First-principles data

[In(C₂O₄)(OH)(H₂O)₃] dissolved in water, octahedral, singlet, ligand bound by 2 carboxyl O; ligand, in any protonation state: oxalate; ωB97M-V/SMD//B3LYP-D4 with no outer waters; WBI_min(In–O_carboxyl) 0.34; highest In–O(carboxyl) Wiberg bond order 0.35; In–hydroxido Wiberg BO 0.61; minimum indium–water Wiberg bond index 0.26; In–H₂O Wiberg bond order (highest value) 0.27
gallium zinc oxide (amorphous, 1 Ga per 5 Zn), Zn atom (bonded to 3 O; to 4 O without the defect; 2.69 Å from the defect) at an O vacancy (charge +2; the missing O was bonded to 1 Ga and 3 Zn; nearest metals Zn at 2.3 Å, Zn at 2.4 Å, Ga at 2.7 Å, Zn at 2.7 Å and Zn at 3.2 Å); LAK on r2SCAN geometries (remark: such values missed their lab check; a learned potential made the glass); zinc-67 quadrupolar coupling C_Q 52.1 MHz
α-quartz silicon(IV) oxide in P3₂21, #154, F-for-O substitution adjacent to F at an interstitial site (F_O–Fᵢ), charge 0, atom: F with 1 Si at 1.59 Å, part of the defect, the higher in binding energy of 2 such; r2SCAN ΔSCF (remark: such values missed their lab check, which had only other elements); F 1s BE shift referenced to the fluorine-on-oxygen defect with charge +1 -3.75 eV; initial-state component of the F 1s XPS chemical shift, referenced to fluorine substituting for oxygen in the +1 charge state -3.90 eV; F 1s XPS shift due to final-state effects (referenced to fluorine substituting for oxygen in the +1 charge state) 0.15 eV
amorphous In-Zn oxide (In:Zn = 1:2), In atom (bonded to 7 O; to 6 O without the defect; 2.81 Å from the defect) at interstitial H (charge -1; as a hydroxyl; nearest metals Zn at 2.4 Å, Zn at 2.5 Å, In at 2.6 Å, In at 2.6 Å and In at 2.8 Å); HSE06 on r2SCAN geometries (remark: such values missed their lab check, which had only other elements; a learned potential made the glass; it may ionize in a larger cell; metals trap two of the electrons, and in HSE06 such forms are almost never as stable as charge +1; includes a lasting rearrangement of the glass); ¹¹⁵In NQCC (C_Q) 172 MHz